Simulation summary

- methylated amorphous SiO2 (a model of SiOCH), with 2.8 Si-CH3 and 1.4 OH per nm², carrying the product of O-H* + WCl5 → O-WCl4* + HCl, H2 adsorbed, 1.45 nm² cell, gas at 10 Pa: transition-state theory on optB88-vdW//r2SCAN+rVV10 (remark: not checked against measurements; one patch of a glass that a learned potential made; the reference surface relaxed to a lower form; the slab may have a lower form) log10 of the equilibrium fractional coverage by the intact molecule, ignoring reactions (250 °C) -6.8
- Cu (100), bare, tetrakis(dimethylamido)hafnium adsorbed on a full inhibitor layer of butanethiol (bound by BuSH → C4H9S* + ½ H2; 5.9 per nm²), less one molecule per cell,, in-plane cell area 1.01 nm², pressure of the gas 10 Pa: transition-state theory on optB88-vdW//r2SCAN+rVV10 (remark: not checked against measurements; the reference layer relaxed to a lower form; with estimated vibrations) log10 of the equilibrium fractional coverage by the intact molecule, ignoring reactions (250 °C) -7.0
- W (110), bare, MoF6 adsorbed on a full inhibitor layer of ethanol (bound by EtOH → C2H5O* + ½ H2; 6.7 per nm²), less one molecule per cell,, in-plane cell area 1.48 nm², pressure of the gas 10 Pa: transition-state theory on rev-vdW-DF2//r2SCAN+rVV10 (remark: not checked against measurements; each molecule is taken to wait as the bound ion; the adsorbed precursor is ionized, so this holds only at about one per cell; the reference layer relaxed to a lower form; with estimated vibrations) log10 of the equilibrium fractional coverage by the intact molecule, ignoring reactions (400 °C) -0.5
- amorphous Ta2O5 with 4.7 OH per nm², carrying the product of O-H* + MoO2(acac)2 → O-MoO2(acac)* + Hacac, H2 adsorbed, 1.27 nm² cell, gas at 10 Pa: transition-state theory on ωB97M-V//r2SCAN+rVV10 (remark: not checked against measurements; one patch of a glass that a learned potential made; the precursor's own reaction is doubtful; the reference surface relaxed to a lower form; the slab has a lower form) log10 of the equilibrium fractional coverage by the intact molecule, ignoring reactions (250 °C) -7.6
- amorphous HfO₂ with no terminating surface groups, tetrakis(dimethylamido)hafnium adsorbed on a full inhibitor layer of aniline (bound by aniline → C6H6N* + H*; 1.7 per nm²), in-plane cell area 1.19 nm², pressure of the gas 10 Pa: transition-state theory on ωB97M-V//r2SCAN+rVV10 (remark: not checked against measurements; one patch of a glass that a learned potential made; with estimated vibrations) log10 of the equilibrium fractional coverage by the intact molecule, ignoring reactions (250 °C) -1.1
- (110) face of molybdenum with a half monolayer of atomic oxygen adsorbed in threefold hollow positions (2×1 periodicity), tricarbonyl(trimethylenemethane)ruthenium adsorbed on a full inhibitor layer of aniline (bound by aniline → C6H6N* + ½ H2; 3.9 per nm²), in-plane cell area 1.82 nm², pressure of the gas 10 Pa: transition-state theory on optB88-vdW//r2SCAN+rVV10 (remark: not checked against measurements; with estimated vibrations) log10 of the equilibrium fractional coverage by the intact molecule, ignoring reactions (250 °C) -8.9
- Ru (0001), bare, HfCl4 adsorbed on a full inhibitor layer of 1,2-ethanedithiol (bound by ethanedithiol → C2H5S2* + ½ H2; 3.2 per nm²), less one molecule per cell,, in-plane cell area 1.57 nm², pressure of the gas 10 Pa: transition-state theory on rev-vdW-DF2//r2SCAN+rVV10 (remark: not checked against measurements; with estimated vibrations) log10 of the equilibrium fractional coverage by the intact molecule, ignoring reactions (250 °C) 0.0
- amorphous Si₃N₄ film surface with NH₂ and NH site densities of 4.3 and 4.3 nm⁻², respectively, bis(cyclopentadienyl)dihydridomolybdenum adsorbed on a full inhibitor layer of acetic acid (bound by AcOH + NH2* → C2H3O2* + NH3; 4.3 per nm²), less one molecule per cell,, in-plane cell area 1.16 nm², pressure of the gas 10 Pa: transition-state theory on r2SCAN+rVV10 (remark: not checked against measurements; one patch of a glass that a learned potential made; the slab has a lower form; with estimated vibrations) log10 of the equilibrium fractional coverage by the intact molecule, ignoring reactions (250 °C) -5.6
- hydroxylated rutile-type SnO₂(110) with 4.7 μ1-OH and 4.7 μ2-OH per nm², Mo(CO)6 adsorbed, in-plane cell area 1.29 nm², pressure of the gas 10 Pa: transition-state theory on optB88-vdW//r2SCAN+rVV10 (remark: not checked against measurements; sensitive to the slab's thickness) log10 of the equilibrium fractional coverage by the intact molecule, ignoring reactions (250 °C) -8.7
- Mo native oxide, modeled as a-MoO₃ with 4.1 OH/nm², (1-ethyl-1,4-cyclohexadiene)(ethylbenzene)ruthenium adsorbed, in-plane cell area 1.46 nm², pressure of the gas 10 Pa: transition-state theory on r2SCAN+rVV10 (remark: not checked against measurements; one patch of a glass that a learned potential made) log10 of the equilibrium fractional coverage by the intact molecule, ignoring reactions (250 °C) 0.0
- OH-terminated amorphous Al₂O₃ (7.2 OH nm⁻²), H2 adsorbed on a full inhibitor layer of butyltrihydroxysilane (bound by Si(nBu)(OH)3 + OH* → SiC4H11O3* + H2O; 3.6 per nm²), in-plane cell area 1.11 nm², pressure of the gas 10 Pa: transition-state theory on HSE06-D3(BJ)//r2SCAN+rVV10 (remark: r2SCAN+rVV10 missed its lab check on layers' densities and losses; one patch of a glass that a learned potential made; the slab has a lower form) log10 of the equilibrium fractional coverage by the intact molecule, ignoring reactions (250 °C) -7.6
- bare TiN(100) slab, bis(acetylacetonato)dicarbonylruthenium adsorbed on a full inhibitor layer of aniline (bound by aniline → C6H6N* + ½ H2; 4.5 per nm²), in-plane cell area 1.78 nm², pressure of the gas 10 Pa: transition-state theory on rev-vdW-DF2//r2SCAN+rVV10 (remark: not checked against measurements; with estimated vibrations) log10 of the equilibrium fractional coverage by the intact molecule, ignoring reactions (250 °C) -10.6
- Si(100)(2×1) saturated with one NH₂/H pair per dimer (all NH₂ on one side of the row), MoOCl4 adsorbed, in-plane cell area 1.18 nm², pressure of the gas 10 Pa: transition-state theory on rev-vdW-DF2//r2SCAN+rVV10 (remark: not checked against measurements; an electron probably moves on adsorption) log10 of the equilibrium fractional coverage by the intact molecule, ignoring reactions (250 °C) -1.4
- hydroxyl-covered hexagonal La₂O₃(0001) (OH coverage 10.0 nm⁻²), HfCl4 adsorbed on a full inhibitor layer of aniline (bound by aniline + OH* → C6H6N* + H2O; 3.3 per nm²), in-plane cell area 1.20 nm², pressure of the gas 10 Pa: transition-state theory on r2SCAN+rVV10 (remark: not checked against measurements; the slab has a lower form; the surface has many forms, and lower ones may exist; with estimated vibrations) log10 of the equilibrium fractional coverage by the intact molecule, ignoring reactions (250 °C) -8.3
- wurtzite CoO(0001) with 5.7 bridging OH per nm² (a model of cobalt's native oxide), tricarbonyl(trimethylenemethane)ruthenium adsorbed on a full inhibitor layer of butylphosphonic acid (bound by BuPO3H2 → PC4H10O3* + H*; 2.8 per nm²), less one molecule per cell,, 1.40 nm² cell, gas at 10 Pa: transition-state theory on rev-vdW-DF2//r2SCAN+rVV10 (remark: not checked against measurements; this method nearly closes the oxide's gap; with estimated vibrations) log10 of the equilibrium fractional coverage by the intact molecule, ignoring reactions (250 °C) -6.4
- bare C54-TiSi2(001), H2 adsorbed on a full inhibitor layer of acetylacetone (enol) (bound by Hacac → C5H7O2* + H*; 2.6 per nm²), 1.57 nm² cell, gas at 10 Pa: transition-state theory on rev-vdW-DF2//r2SCAN+rVV10 (remark: r2SCAN+rVV10 missed its lab check on layers' densities and losses; the slab has a lower form) log10 of the equilibrium fractional coverage by the intact molecule, ignoring reactions (250 °C) -6.9